DFT results

DFT (PBEsol) gives neutral H_i in ζ-V2O5 (42-atom cell) (remark: doubtful) a total magnetization of the cell of 0.324 μ_B and a maximum atom-resolved spin moment of 0.067 μ_B.